Y5Ru4Ni (P4/mmm), (110) surface, 9.5 Å film | r2SCAN+rVV10 | specific surface energy: 1.88 J/m2
LaScGa₂ (Fm-3m, No. 225) | GGA-PBEsol | mean density of states in a window of roughly ±0.4 eV centred on EF: 0.571 states/eV per atom
Y₃Sb₂S (P-3m1, No. 164), antimony-site tin (SnSb), on 1 of 8 sublattice sites | HSE06 | mean density of states in a window of roughly ±0.4 eV centred on EF: 0.229 states/eV per atom
La2Au3AgAl4 (P-4m2), neutral Ag-on-Au antisite (5-fold site), 30-atom cell | GGA-PBEsol | mean density of states in a window of roughly ±0.4 eV centred on EF: 0.555 states/eV per atom
α-WB(100) slab, thickness t = 6.2 Å | r²SCAN | E_vac − EF: 4.56 eV
Cs2NbOCl5 (I4mm), Br substituting for Cl (site 1 of 2), 1 in 20 | GGA-PBEsol | substitutional energy: 0.37 eV
CuSe₂, (10-10) thin film, ca. 10 Å thick | HSE06 | calculated band-gap energy: 0.00 eV
Zr₁₀Si₇ (P-31m, No. 162) | LDA | mean density of states in a window of roughly ±0.4 eV centred on EF: 0.622 states/eV per atom
Fe3NiB2 (Fmm2) | LDA | mean density of states in a window of roughly ±0.4 eV centred on EF: 0.839 states/eV per atom | electron spin polarization in an energy window around EF: -23.76 % | maximum atom-resolved spin moment: 1.941 Bohr magnetons
Y₂Sb (I4/mmm, No. 139), antimony-site silicon (SiSb), on 1 of 10 sublattice sites | r²SCAN | substitutional energy: 1.01 eV
Ag₄HgGe₂S₇ (Cc, No. 9), silver-site gold (AuAg) (site 2 of 4), on 1 of 8 sublattice sites | HSE06 | substitutional energy: 0.45 eV
Nb₃Mo₂Ru, (010) thin film, ~14 Å thick ({110} of the parent cubic lattice), outermost Ru replaced by Pt | HSE06 | E_vac − EF: 4.47 eV